With PBEsol ΔSCF on r²SCAN+rVV10 geometries, we obtain for an Al atom (in C2H6Al; bonded to 2 C, and to O of the surface) of the adsorbed product of the step O-H* + AlMe3 → O-AlMe2* + CH4 on Si<sub>0.5</sub>Ge<sub>0.5</sub>(100) with Si–OH and Ge–H on every dimer, alternating sides along the dimer row (coverage = 0.82/nm2) (remark: not checked against measurements; one random arrangement of the alloy; the product may have lower forms) an E<sub>B</sub>(Al 2p3/2) − E<sub>B</sub>(Al 2p3/2, Al bonded to 3 C in gaseous AlMe3) of -0.84 eV. Calculations on an I atom (bonded to Hf) of intact adsorbed HfI4 on a-Si<sub>2</sub>N<sub>2</sub>O whose surface holds 1.7 NH<sub>2</sub>, 3.4 OH and 3.4 NH per nm² (coverage = 0.85/nm2) with HSE06 ΔSCF on r²SCAN+rVV10 geometries (remark: its lab check passed, but had no case like this; one small patch, and a learned potential made the glass; the surface is metastable, as it has a lower form; a bond of the surface opens) yield an I 3d5/2 BE (vs. E<sub>vac</sub> of the adsorbate-free surface, one-point calibration to experiment) of 623.10 eV. With DFT-r2SCAN, we obtain for Si_Ti-doped cubic SrTiO<sub>3</sub> (Pm-3m) at 6.25% Ti-site occupancy (1.0×10^21 cm^-3) (periodic dopants in the neutral charge state, lattice vectors of the r2SCAN-relaxed undoped host, spin-orbit effects omitted) (remark: not checked against measurements) an energy of the lowest split conduction-band-edge level in the doped crystal relative to the undoped edge of 0.029 eV, a spectral weight of the lowest CBM-derived level of 89 %, a shift of the second-lowest split CBM level upon doping of 0.218 eV and a spectral weight of the second-lowest CBM-derived level of 7 %. With DFT-r2SCAN, we obtain for polar orthorhombic (Pca21) HfO2 with Eu on 6.25% of the cation sites and compensating vacancies on 1.56% of the O sites (stress-free, one quasi-random Hf30Eu2O63 cell, lowest unconstrained path found for polarization reversal in 32 formula units) (remark: not checked against measurements) a ferroelectric switching energy barrier of 54.0 meV per formula unit. With HSE06+rVV10 on r²SCAN+rVV10 geometries, we obtain for free-standing h-BN monolayer with one B vacancy and one Ta adatom, at 6% biaxial tensile strain (remark: the same calculation in r2SCAN+rVV10 missed its lab check) an energy of the most strongly bound site measured from the adatom state on the pristine sheet of -11.61 eV and an energy relative to an adatom on the pristine sheet at the transition state for passing through of -11.60 eV. Calculations on a Ti atom (bonded to 4 Br, and to 2 Si and 2 Ti of the surface) of intact adsorbed TiBr4 on bare C54-TiSi2(001) (coverage 0.64 per nm²) with r²SCAN ΔSCF on r²SCAN+rVV10 geometries (remark: not checked against measurements; the thin slab distorts; the surface is metastable, as it has a lower form; partly dissociated, with a bond stretched by over 18%; less sure for a transition metal in a compound) yield a Ti 2p3/2 BE shift from Ti with 4 bonded Br neighbors in TiBr<sub>4</sub> vapor (WF of the adsorbate-free surface added) of -6.05 eV, a titanium 2p3/2 chemical shift (initial-state part, relative to titanium bonded to 4 Br in TiBr<sub>4</sub> vapour, after adding the work function of the surface without adsorbates) of -2.93 eV and a final-state (FS) term of the Ti 2p3/2 CLS (ref. Ti bound to 4 Br in TiBr<sub>4</sub> gas, adsorbate-free surface WF added) of -3.12 eV. With DFT-r2SCAN, we obtain for a nearest-neighbor Ca<sub>Hf</sub>–V<sub>O</sub> pair in monoclinic hafnium oxide (space group P2<sub>1</sub>/c, monoclinic) (-2 charge state, on the oxygen site with 3 hafnium neighbors between 2.04 and 2.14 Å) (remark: the vacancy's electrons may be shared out unevenly) a net Bader charge of one oxygen atom located 4.0 Å from the centre of the defect of -1.36 e. With rev-vdW-DF2, we obtain for the band of the bend of CH bonded to two C and Rh (the 2nd highest in wavenumber of 6 such; one mode per cell) at the reacting site after the step RuCp2 → Ru(C5H5)* + C5H5* on pristine Rh(111) (1.0 nm² per periodic cell) (remark: not checked against measurements; the product may have lower forms) an infrared intensity per cell for polarization perpendicular to the surface of 0.0 km/mol. Calculations on a C atom (in C4H12NOSi; bonded to N and 3 C) of the adsorbed product of the step O-SiH2(NHtBu)* + OH → O-SiH(NHtBu)(OH)* + H (earlier: SiH2(NHtBu)2 binds at O-H and loses NHtBu as tBuNH2) on α-cristobalite SiO2(101) with 4.9 single silanols per nm² (coverage 0.61 per nm²) with PBEsol ΔSCF on r²SCAN+rVV10 geometries (remark: its lab check passed, but had no case like this; the product may have lower forms) yield a C 1s BE (vs. E<sub>vac</sub> of the adsorbate-free surface, one-point calibration to experiment) of 291.69 eV. With r²SCAN+rVV10, we obtain for HfO<sub>2</sub> in the tetragonal P42/nmc phase with 6.25% magnesium and 6.25% tungsten substitution on the cation sublattice (zero stress, one Hf<sub>28</sub>Mg<sub>2</sub>W<sub>2</sub>O<sub>64</sub> special quasirandom structure (SQS)) (remark: not checked against measurements; the tetragonal cell is distorted, and is tetragonal only on average) a VRH bulk modulus of 167 GPa and an arithmetic mean of the Voigt and Reuss shear moduli of 50 GPa. Calculations on SiGe:Be (F-43m, N_Be = 7.3×10²⁰ cm⁻³, 3.12% of Si sites) (ordered alloy, neutral dopants in a periodic supercell, undoped r2SCAN lattice parameters, without SOC) with HSE06 on r²SCAN geometries (remark: this method missed its lab check) yield an optical effective mass of the valence-band holes of 0.346 m_e and a Drude plasma frequency of 2.41 eV. Calculations on a nearest-neighbor S<sub>Si</sub>–H<sub>i</sub> pair in silicon (charge 0, spin 1/2, about C3v symmetry, nucleus: Si with 1 S at 2.33 Å and 3 Si at 2.34 to 2.35 Å, with the most spin, mean of 3 alike) with r²SCAN on HSE06 geometries (remark: the cell is far too small for this state; the isotropic part lacks core polarization) yield a ²⁹Si a<sub>iso</sub> of -37.4 MHz and a b(²⁹Si) (A∥ = a + 2b) of -8.23 MHz. With B2GP-PLYP-D3(BJ)//ωB97X-D3(BJ), we obtain for the process LaCl<sub>3</sub>(CO)(g) + e⁻ → LaCl<sub>2</sub>(CO)(g) + Cl⁺(g) + 2e⁻ (remark: not checked against measurements) a thermochemical reaction threshold ΔE(0 K) of 17.88 eV. Calculations on an O atom (bonded to 2 Ga at 1.79 to 1.82 Å) in amorphous Ga2O3 (defect-free, quenched sample 6) with r²SCAN with semicore states (remark: such values missed their lab check; a learned potential made the glass; the sign means little, as η is near 1) yield a ¹⁷O C_Q of -4.66 MHz. Calculations on a surface Al atom (bonded to 4 O, and to O of the adsorbate; 1.8 Å below the adsorbate-free surface's top heavy atom) beside intact adsorbed Hf(OiPr)4 on a-Al<sub>2</sub>O<sub>3</sub> with OH coverage of 7.2 nm⁻² (coverage = 0.45/nm2) with PBEsol ΔSCF on r²SCAN+rVV10 geometries (remark: its lab check passed, but had no case like this; one small patch, and a learned potential made the glass; the surface is metastable, as it has a lower form) yield a ΔBE(Al 2p3/2) vs. the substrate peak of 0.28 eV. Calculations on a Cl atom (bonded to Si, and to Al of the surface; Cl-Si 2.09 Å, Cl-surface Al 2.38 Å) of intact adsorbed SiCl4 on AlN(0001), with three F for every four top Al atoms (coverage 1.00 per nm²) with HSE06 ΔSCF on r²SCAN+rVV10 geometries (remark: its lab check passed, but had no case like this; the slab has an unscreened polarization field; the slab's own field lowers the top's lines by roughly 0.55 eV against the substrate's; at best metastable, as a reacted form is lower; a bond of the surface opens) yield a Cl 2p3/2 BE (vs. E<sub>vac</sub> of the adsorbate-free surface, one-point calibration to experiment) of 207.10 eV. Calculations on La:HfO<sub>2</sub> in the antipolar Pbca phase, 6.25 cation% La, with compensating V_O on 1.56% of O sites (Hf<sub>30</sub>La<sub>2</sub>O<sub>63</sub> SQS supercell, one configuration, matched to the polar phase's (001) plane at -3% biaxial strain, own lowest-energy orientation) with HSE06 on r²SCAN+rVV10 geometries (remark: not checked against measurements) yield an E<sub>HOMO</sub> − E<sub>HOMO</sub>(polar Pca2_1 film), anion-aligned of -0.11 eV and a conduction-band offset relative to the polar Pca21 film (anion-aligned) of -0.18 eV. Calculations on the decomposition of SiF<sub>4</sub>* to SiF<sub>3</sub>* + F* over silicon-terminated NbSi<sub>2</sub>(10-12) with preadsorbed chlorine (5.2 atoms/nm²) (slab cell with a surface area of 1.53 nm²) with r²SCAN+rVV10//rev-vdW-DF2 (remark: the same calculation in rev-vdW-DF2 missed its lab check on clean surfaces' barriers) yield a barrier height from the adsorbed reactant to the transition state of 1.16 eV, a reverse activation energy relative to the separately adsorbed products of 1.33 eV, an apparent activation barrier, referenced to the gas-phase reactant of 0.85 eV and a ΔΔE_TS (covered − clean, each vs. gas phase) of 0.44 eV. Calculations on a Cl atom (bonded to Ta, and to Co of the surface; one of 2 alike) of intact adsorbed TaCl5 on bare Co(0001) (coverage 1.19 per nm²) with PBEsol ΔSCF on r²SCAN+rVV10 geometries (remark: its lab check passed, but had no case like this) yield a Cl 2p3/2 core-level binding energy relative to E<sub>F</sub> (calibrated against one experimental peak) of 198.84 eV. Calculations on the abstraction VOCl<sub>3</sub>(g) + CH<sub>3</sub>(g) → VOCl<sub>2</sub>(g) + CH<sub>3</sub>Cl(g) with ωB97X-D3(BJ) yield an entropy change of the reaction at 298 K and 1 bar of 23.8 J/(mol K) and a zero-point vibrational energy contribution to the heat of reaction of 15.2 kJ mol⁻¹. Calculations on a nearest-neighbor Mg<sub>Ga</sub>–Mn<sub>Ga</sub> pair in gallium nitride (charge -1, spin 2, about Cs symmetry, nucleus: N with 1 Mn at 1.89 Å, 2 Ga at 1.92 Å and 1 Mg at 2.09 Å, 1.89 Å from the atom with the most spin) with PBEsol on HSE06 geometries yield an isotropic ¹⁴N hfcc of 0.49 MHz, a dipolar hyperfine coupling T of ¹⁴N (A∥ = A<sub>iso</sub> + 2T) of -1.40 MHz, a C<sub>Q</sub>(¹⁴N) of -1.29 MHz and a site spin magnetisation (Voronoi-cell integration) of 0.020 electrons. Calculations on a periodically ordered alloy containing 1 Sn_Ga per 8 Ga lattice sites in gallium arsenide (space group F-43m, cubic) (charge-neutral Ga<sub>7</sub>SnAs<sub>8</sub> cell with F-43m symmetry, under [111] uniaxial tensile stress, remaining stresses zero) with RPBE (remark: not checked against measurements; earlier instabilities weren't tested) yield an ideal tensile strength (ITS, first local maximum in true stress) of 8.13 GPa, a nominal tensile strain at the stress maximum of 15 % and a change in ideal tensile strength relative to the pure host of -15.1 %. Calculations on Y at the Σ3 (111)[1-10] symmetric tilt grain boundary in fcc Cu (one solute atom per 0.66 nm²) with DFT-r2SCAN (remark: this method missed its lab check) yield an E<sub>seg</sub>,min (from a bulk Cu substitutional site, negative if bound) of 0.09 eV. With DFT-PBEsol, we obtain for L1₂ Al<sub>3</sub>Sc Σ11 (113)[1-10] symmetric tilt grain boundary with Co replacing Sc (1.81 at/nm² of solute) (remark: the functionals differ on the solute's moment) a moment on the Co solute atom of 0.00 Bohr magnetons.